DFT results

Q: What does r2SCAN+rVV10 with HSE06 band edges give for the tetragonal WSi₂(001)/monoclinic HfZrO₄(001) [ferroelectric hafnia (100)] interface (remark: this method failed a lab check: a barrier's change between two metals on one substrate)?
A: The electron Schottky barrier is 1.50 eV and the hole Schottky barrier is 4.22 eV.

Q: What does r2SCAN+rVV10 with HSE06 band edges give for the tetragonal CoPt(100)/monoclinic Al₂O₃(100) interface (remark: this method failed a lab check: a barrier's change between two metals on one substrate)?
A: The electron Schottky barrier is 2.44 eV and the hole Schottky barrier is 4.20 eV.